When NbRuCoPt (Pmmm, #47) (-1.5% biaxial strain in the (001) plane) is calculated with hybrid DFT (HSE06), the calculated E$_g$ is 0.00 eV.
When SrCu$_2$SiS$_4$ (P$\bar{4}$2c, #112) is calculated with DFT (r2SCAN), the crystallographic density D$_x$ is 3.635 g/cm3, the mean NN distance is 2.289 angstrom, the cell length a is 5.444 angstrom and the c is 11.44 angstrom. Experimentally, SrCu2SiS4 (phase not stated) has a density of 3.825 g/cm³ (X-ray density, trigonal).
When Fe3Co2Ni (P-3m1) is calculated with DFT (PBEsol), the atomic volume is 11.0 Å^3/atom.
When CoNiCu$_3$Al$_5$ (P4mm, #99) is calculated with DFT (r2SCAN), the total magnetic moment per atom is 0.07 μB per atom.
When Cu2Al2SiGeSe8 (C2) is calculated with SevenNet-0+D3(BJ) (machine-learned potential), the atomic volume is 22.7 Å^3/atom.
When ScBi3Ti2O9 (C2/m) is calculated with DFT (PBEsol), the mean bond length between the Ti site and its 6 nearest neighbours is 2.000 angstrom.
We ran hybrid DFT (HSE06) on Fe$_2$Al$_3$Ga (C2, #5) and found that its calculated E$_g$ is 0.68 eV.
When Na$_2$Li$_2$TaO$_4$ (C2/m, #12) is calculated with DFT (PBEsol), the atomic volume is 11.7 Å^3/atom.
When MoRe2B4 (Immm) is calculated with optB86b-vdW, the density of states within about 0.2 eV of the Fermi energy is 0.513 states/eV per atom.
When PuIn$_2$ (Cmmm, #65) (+2.25% biaxial strain in the (100) plane, other dimensions held) is calculated with DFT (r2SCAN) (remark: not the ground state; doubtful: it relaxed to a cell whose proportions differ from the given one's by over 8%), the density of states within about 0.4 eV of the Fermi energy is 1.296 states/eV per atom, the largest on-site spin moment is 5.364 μ_B, the strain-induced change in total energy is 9.667 meV per atom and the average in-plane stress (tensile positive) is 2.558 GPa.
We ran optB88-vdW on Ru6Al5P (Immm) and found that its density of states within about 0.4 eV of the Fermi energy is 0.577 states/eV per atom.
We ran HSE06+D3(BJ) on AuAgBr$_5$ (C2/m, #12) (+0.8% biaxial strain in the (100) plane) (remark: doubtful: the k-mesh, or the interpolation on it, may be too coarse) and found that its density of states within about 0.2 eV of the Fermi energy is 0.072 states/eV per atom.